Calculated properties

Formula; Symmetry; Functional; Formation energy [eV per atom]
AgLu2Mg; Fm-3m, no. 225; AM05; -0.12